When a Ga atom (neighbours O at 1.82, 1.82, 1.84 and 1.89 Å; nearest metal Ga at 3.15 Å) in amorphous In-Ga oxide (In:Ga = 1:5) (defect-free, quenched sample 6) is calculated with HSE06 ΔSCF on r2SCAN geometries (remark: not checked against measurements; a learned potential made the glass), the Ga 2p chemical shift in binding energy, referenced to the average of all Ga sites in the defect-free film is 0.12 eV.